With PBEsol on HSE06 geometries, we obtain for the point defect Ta_Hf in HfO₂ (hafnium oxide) (Pca2₁, no. 29) (charge -2, spin 1/2, about C1 symmetry, nucleus: Ta with 6 O at 2.06 to 2.37 Å, part of the defect and with the most spin) (remark: transition-metal guests' couplings missed their lab check; this charge is never the stable one; the electron may be partly the host's own; the orbital term is left out, and may be large; the isotropic part lacks core polarization) an A_dip(¹⁸¹Ta) (A∥ = A_iso + 2A_dip) of 46.0 MHz.